First-principles data

Gd-doped monoclinic Hf0.5Zr0.5O2 (P21/c) with Gd on 6.25% of cation sites and charge-compensating vacancies on 1.56% of O sites, on a (001) polar-phase template at +2% epitaxial strain, in its own energetically favored orientation, one Hf15Zr15Gd2O63 quasirandom configuration by HSE06 on r²SCAN+rVV10 geometries (remark: not checked against measurements; 4f levels left out) -> calculated band gap (counting any defect levels) 5.29 eV
wurtzite Al0.75Sc0.25N with Ca on 8.33% of the cation sites and Ti on 8.33% of the cation sites, stress-free, one quasi-random Al28Sc12Ti4Ca4N48 cell by DFT-HSE06 (remark: this method missed its lab check) -> calculated band gap (counting any defect levels) 2.89 eV
a parallel bilayer of InSe in AbbA BccB stacking, under a vertical pressure of 8 GPa, sites lettered from the bottom, anions in capitals by HSE06 on r²SCAN+rVV10 geometries (remark: not checked against measurements) -> calculated band gap 1.53 eV
wurtzite AlN containing 4.17 at.% yttrium relative to total cations, zero pressure, single Al46Y2N48 SQS realization, uniform (no nucleation or domain walls) switching through the layered hexagonal structure by HSE06 on r²SCAN+rVV10 geometries -> calculated band gap (at the transition state) 4.37 eV
polar orthorhombic (Pca21) HfO2 with In on 6.25% of the cation sites and Ta on 6.25% of the cation sites, stress-free, one quasi-random Hf28In2Ta2O64 cell, uniform polarization reversal with the polar and spacer layers swapping roles by HSE06 on r²SCAN+rVV10 geometries -> calculated band gap (at the transition state) 5.84 eV
rock-salt ZnO doped with 75 at.% Mg (cation basis), σ = 0, single SQS configuration, Mg36Zn12O48 by r²SCAN+rVV10 (remark: the same calculation in HSE06 missed its lab check) -> calculated band gap (counting any defect levels) 3.70 eV
180° ferroelectric domain wall lying in the (11-20) plane of wurtzite CuI, armchair polarity-inversion boundary at -3% biaxial strain across the c axis by r²SCAN+rVV10 (remark: not checked against measurements; small changes of the gap are unreliable) -> calculated band gap (of a single domain, on the supercell's k-mesh) 1.72 eV, calculated band gap (with the walls, on the supercell's k-mesh) 1.66 eV, valence band edge relative to a single domain's -0.05 eV, conduction band edge relative to a single domain's -0.11 eV
antipolar orthorhombic (Pbca) ZrO2 with Ge on 12.5% of the cation sites, with the dopants filling adjacent cation planes in turn, normal to the polar phase's c axis, unstrained Zr28Ge4O64 supercell by HSE06 on r²SCAN+rVV10 geometries (remark: not checked against measurements) -> calculated band gap (counting any defect levels) 4.99 eV